An O atom (bonded to 3 Ga; 3.49 Å from the defect) at interstitial H (charge +1; as a hydroxyl; nearest metals Zn at 2.4 Å, Ga at 2.4 Å, Ga at 2.5 Å, Zn at 2.6 Å and Ga at 2.7 Å) in amorphous ternary oxide containing gallium and zinc in a mole ratio of 2 to 1 was studied in r²SCAN (remark: not checked against measurements; a learned potential made the glass; without the cell's charged background, about 0.2 eV higher per unit of positive charge; with the core hole its sign may differ), where its O 1s XPS binding energy shift (initial-state approximation) referenced to the mean of all O sites in the defect-free film equals -0.36 eV and its defect-induced initial-state shift in the O 1s binding energy of the same atom equals 0.15 eV.